Pca2_1 HfO2 (001) slab in vacuum (6 cation layers), polar axis c, 1×2 cell, with 2 × (OH⁻ added on the positive face and H⁺ added on the negative face), doped with 1 Be for Hf and 1 O vacancy per 52 Å² cell, dopants in the outermost cation layer at the polarization's negative face / PBEsol on r²SCAN+rVV10 geometries (remark: the same calculation in r2SCAN+rVV10 missed its lab check; includes a lasting rearrangement of the host; includes a rearrangement of a face with the dopants in the middle) / segregation energy from the film's middle (negative if favorable): -1.220 eV per Be
substrate-free Hf0.5Zr0.5O2 film 6 cation layers thick, cut parallel to the (-111) plane of the monoclinic P21/c crystal, Hf and Zr in alternate planes, bare, doped with 1 Be for Hf and 1 O vacancy per 44 Å² cell, dopants in the second cation layer / PBEsol on r²SCAN+rVV10 geometries (remark: the same calculation in r2SCAN+rVV10 missed its lab check; includes a move of the O vacancy to the surface) / segregation energy from the film's middle (negative if favorable): -0.575 eV per Be
substrate-free film of 7 cation layers cut parallel to (0001) from a wurtzite-type ZnO crystal (P63mc), 2×2 cell, with 2 × (OH⁻ added on the positive face and H⁺ added on the negative face), doped with 1 Be for Zn per 36 Å² cell, dopants in the outermost cation layer at the polarization's negative face / LDA on r²SCAN+rVV10 geometries (remark: the same calculation in r2SCAN+rVV10 missed its lab check) / segregation energy from the film's middle (negative if favorable): -0.299 eV per Be